Crystal; Space group; System; Functional; Electron affinity (EA) [eV]; lab value
galena (PbS); Fm-3m; (001) surface, 18.1 Å film; GGA-PBE; 3.34; PbS (Fm-3m): electron affinity = 4.6 eV (300 K)
B1 N1; -; film with its surfaces parallel to the (110) planes, about 9 Å thick; MS2; 4.06; -
Br4 Cd3 Cl2; P-1, #2; ultrathin sheet, 1 layer; r2SCAN+D4; 3.62; -
In2 N1 P1 (11-20); P3m1, #156; 3.9 Å film; GGA-PBE; 3.83; -